Calculated properties

| crystal | symmetry | case | theory | remark | result |
|---|---|---|---|---|---|
| orthorhombic BaLaCuS$_3$ | Pnma | Zn replacing Cu (Zn$_\text{Cu}$), substituted fraction x = 1/8 | r²SCAN | - | substitution energy 0.39 eV |
| ZrTaN3 | Pnma | (100) surface, 8.6 Å film | HSE06 | - | ionization energy 6.03 eV |
| tetragonal CoAgCu$_3$ | I4mm | neutral Ag-on-Co antisite (Ag$_\text{Co}$), cell size N$_{atoms}$ = 25 | PBEsol | - | density of states within about 0.4 eV of the Fermi level 0.586 states/eV per atom; spin polarisation near the Fermi level -50.95 %; net spin moment of the cell 6.263 μB; largest spin moment on one atom 1.565 μB |
| Y2CuO4 | Cmce | Zr substituting for Y, 1 in 8 | r²SCAN | - | lattice constant a 11.64 Å; lattice constant b 5.492 Å; lattice constant c 5.427 Å; mean distance from the doped site to its 6 nearest neighbours 2.168 Å; change in volume per atom -1.129 % |
| tetragonal AgAl$_6$(001) surface | I4/mmm | 13.7 Å slab | r²SCAN | - | surface energy 1.25 J/m2 |
| rhombohedral BaBiO$_3$(11-20) surface | - | 9.3 Å slab | vdW-DF2 | - | ionization energy 5.56 eV |
| orthorhombic Ti$_3$Ir$_2$Si$_3$ | Cmcm | Cu replacing Ir (Cu$_\text{Ir}$), substituted fraction x = 1/12 | r²SCAN | - | density of states within about 0.4 eV of the Fermi level 0.605 states/eV per atom |
| rhombohedral NaLiCaMgBr$_6$ | R3 | - | sX-LDA | - | calculated band gap 4.87 eV |
| monoclinic Ge$_3$C$_5$ | Cm | - | RPA@r²SCAN | doubtful: the cell and its end members may not have kept one structure | energy of mixing from Ge and C in the P63/mmc structure 616.6 meV/atom |
| rhombohedral Ir$_3$Al$_4$ | R-3m | neutral vacant Al site (Va$_\text{Al}$) (11-fold site), cell size N$_{atoms}$ = 28 | SG4 | - | density of states within about 0.4 eV of the Fermi level 0.413 states/eV per atom |
| CaPtZnAl2 | I4mm | - | PBEsol | - | bulk modulus 82 GPa |
| CaNi4Si6 | I-42m | - | HSE06 | - | density of states within about 0.4 eV of the Fermi level 0.248 states/eV per atom |
| Nb$_2$GaC MAX phase | P6$_3$/mmc | Zn replacing Ga (Zn$_\text{Ga}$), substituted fraction x = 1/8 | vdW-DF-cx | - | density of states within about 0.4 eV of the Fermi level 0.407 states/eV per atom |
| rhombohedral Sc$_2$PBi | R3m | neutral interstitial Bi (Bi$_\text{i}$), cell size N$_{atoms}$ = 28 | LDA | - | density of states within about 0.4 eV of the Fermi level 0.511 states/eV per atom |
| trigonal GeSb$_4$STe$_6$ | P-3m1 | Ti replacing Sb (Ti$_\text{Sb}$) (next to 6 Te), substituted fraction x = 1/16 | HSE06 | doubtful: it includes the strain energy of another functional's geometry | substitution energy -1.94 eV |
| monoclinic Lu$_4$Te$_2$SeS | P2/m | - | SOGGA | - | density of states within about 0.4 eV of the Fermi level 0.370 states/eV per atom |
| tetragonal Sc$_{10}$SnSiSe$_8$ | P4/m | - | OFR2 | doubtful: it includes the strain energy of another functional's geometry | energy of mixing from Sc5SnSe4 and Sc5SiSe4 in the I4/m structure 0.614 meV/atom |
| hexagonal ZrRuAl | P-62m | - | PBEsol | - | volume 16.7 Å³/atom |
| trigonal Cs$_2$LiMnH$_6$ | P-3m1 | O replacing H (O$_\text{H}$), doped with 16.7% oxygen | HSE06 | - | calculated widest gap near the Fermi level 3.226 eV; calculated gap between filled and empty levels 3.226 eV; net spin moment of the cell 3 μB; largest spin moment on one atom 2.315 μB |
| TaTiPtAl3 | P63mc | - | revTPSS | - | volume 15.3 Å³/atom |
| CuGeF6 | P-1 | neutral Cu-on-Ge antisite, 32-atom cell | r²SCAN | doubtful | net spin moment of the cell 7 μB |
| rhombohedral La$_2$CoIr$_3$ | R-3m | - | HSE06 | - | density of states within about 0.4 eV of the Fermi level 0.507 states/eV per atom; highest zone-centre vibration of the computed cell 204.9 cm⁻¹ |
| rhombohedral MgSc$_2$MnO$_6$ | R-3 | - | HSEsol | - | net moment 0.30 μB/atom |
| Ta2V2Si4AsP3 | I4mm | - | PBEsol | - | volume 14.2 Å³/atom |